DFT results

With HSE12s, we obtain for FeCoGa (space group I4mm, no. 107) an electronic density of states near the Fermi level (within about 0.2 eV) of 0.384 states/eV per atom, a DOS spin polarization near EF of -54.80 % and a maximum site-projected spin moment of 3.307 μ_B. With HSE12s, we obtain for the (101) V4Ru4Ir5 surface (space group I4/m, no. 87) (d_slab = 10.5 Å) an electronic density of states near the Fermi level (within about 0.2 eV) of 0.655 states/eV per atom. With DFT-r2SCAN, we obtain for the (110) TiMnRhCo surface (space group F-43m, no. 216) (d_slab = 6.3 Å) (remark: doubtful) an electronic density of states near the Fermi level (within about 0.2 eV) of 0.579 states/eV per atom, a DOS spin polarization near EF of -41.66 % and a maximum site-projected spin moment of 3.956 μ_B. Calculations on Ti3Pt5 (space group P4/mmm, no. 123) with r2SCAN+SOC yield an electronic density of states near the Fermi level (within about 0.2 eV) of 0.494 states/eV per atom. With DFT-r2SCAN, we obtain for a (100) film of MgNi2Si2 (about 11 Å thick (on the ordered crystal's own axes), with Cd for the outermost Mg) an electronic density of states near the Fermi level (within about 0.2 eV) of 0.419 states/eV per atom. With DFT-PBEsol, we obtain for a (0001)-cut slab of Co (about 10 Å thick, with iridium in place of the outermost cobalt) an electronic density of states near the Fermi level (within about 0.2 eV) of 1.116 states/eV per atom, a DOS spin polarization near EF of -13.00 % and a maximum site-projected spin moment of 1.651 μ_B. With MVS, we obtain for TiMnRuSn (space group F-43m, no. 216) (remark: doubtful) an electronic density of states near the Fermi level (within about 0.2 eV) of 1.098 states/eV per atom, a ⟨vF⟩ of 2.450 10⁵ m/s, a DOS spin polarization near EF of -39.53 % and a maximum site-projected spin moment of 3.116 μ_B. Calculations on the (10-10) Y3Ni2AuIn3 surface (space group P-62m, no. 189) (d_slab = 13.0 Å) with AM05 (remark: doubtful) yield an electronic density of states near the Fermi level (within about 0.2 eV) of 0.757 states/eV per atom. With DFT-HSE06, we obtain for the (11-20) surface of Sc3HfPd4 (space group R-3m) (4.6 Å film) (remark: doubtful) an electronic density of states near the Fermi level (within about 0.2 eV) of 0.675 states/eV per atom. Calculations on the (10-10) Zr3CuAl3Si2 surface (space group P-62m, no. 189) (d_slab = 5.8 Å) with DFT-r2SCAN yield an electronic density of states near the Fermi level (within about 0.2 eV) of 0.656 states/eV per atom. With DFT-PBEsol, we obtain for Ti3In (space group Pmmn, no. 59) an electronic density of states near the Fermi level (within about 0.2 eV) of 0.897 states/eV per atom. With BEEF-vdW, we obtain for Hf5Bi4 (space group I4/m, no. 87) an electronic density of states near the Fermi level (within about 0.2 eV) of 1.008 states/eV per atom. With DFT-PBEsol, we obtain for Ca2ScO3 (space group Immm, no. 71) an electronic density of states near the Fermi level (within about 0.2 eV) of 0.257 states/eV per atom, a Hill-averaged shear modulus GH of 95.45 GPa, a polycrystalline Young's modulus (Hill) of 232.7 GPa, a ν_VRH of 0.219, a longitudinal acoustic velocity (polycrystalline average) of 8.277 km s⁻¹ and a polycrystalline transverse sound velocity of 4.966 km s⁻¹. Calculations on the (010) MgY3Ir2RhZn2 surface (space group Amm2, no. 38) (d_slab = 18.5 Å) with DFT-PBEsol yield an electronic density of states near the Fermi level (within about 0.2 eV) of 0.446 states/eV per atom. Calculations on the (110) Co4Ni3 surface (space group Immm, no. 71) (d_slab = 8.0 Å) with DFT-r2SCAN yield an electronic density of states near the Fermi level (within about 0.2 eV) of 0.891 states/eV per atom, a DOS spin polarization near EF of -68.19 % and a maximum site-projected spin moment of 2.036 μ_B. Calculations on a (110)-cut slab of Mg2Sc3Ni2 (with a thickness of about 11 Å, orientation given in the ordered crystal's own axes) with DFT-HSE06 yield an electronic density of states near the Fermi level (within about 0.2 eV) of 0.588 states/eV per atom, a DOS spin polarization near EF of 14.85 % and a maximum site-projected spin moment of 0.648 μ_B. Calculations on the (11-20) HgSnBi2 surface (space group R-3m, no. 166) (d_slab = 6.6 Å) with r2SCAN+rVV10 (remark: doubtful) yield an electronic density of states near the Fermi level (within about 0.2 eV) of 0.428 states/eV per atom. Calculations on the (010) Zr8N2O surface (space group C2/m, no. 12) (d_slab = 11.5 Å) with DFT-PBEsol yield an electronic density of states near the Fermi level (within about 0.2 eV) of 0.779 states/eV per atom. Calculations on the (100) surface of Ni3In (space group I4/mmm) (3.8 Å film) with DFT-PBEsol yield an electronic density of states near the Fermi level (within about 0.2 eV) of 1.448 states/eV per atom, a DOS spin polarization near EF of -43.81 % and a maximum site-projected spin moment of 0.494 μ_B. With DFT-PBEsol, we obtain for the (001) FeCo3Ge surface (space group Cmcm, no. 63) (d_slab = 4.0 Å) an electronic density of states near the Fermi level (within about 0.2 eV) of 1.038 states/eV per atom and a maximum site-projected spin moment of 2.792 μ_B. Calculations on the (101) SrNi2Ge2 surface (space group I4/mmm, no. 139) (d_slab = 15.3 Å) with DFT-r2SCAN yield an electronic density of states near the Fermi level (within about 0.2 eV) of 0.510 states/eV per atom. With r2SCAN+SOC, we obtain for the (101) surface of Zr4ZnGa (space group P4/mcc) (6.1 Å film) an electronic density of states near the Fermi level (within about 0.2 eV) of 1.105 states/eV per atom. With DFT-PBEsol, we obtain for the (100) BaFe2Se4 surface (space group I4/m, no. 87) (d_slab = 7.7 Å) an electronic density of states near the Fermi level (within about 0.2 eV) of 0.668 states/eV per atom, a DOS spin polarization near EF of -64.52 % and a maximum site-projected spin moment of 0.769 μ_B. Calculations on the (001) surface of Au6CuAl2 (space group Fmmm) (18.6 Å film) with vdW-DF3-opt1 yield an electronic density of states near the Fermi level (within about 0.2 eV) of 0.294 states/eV per atom.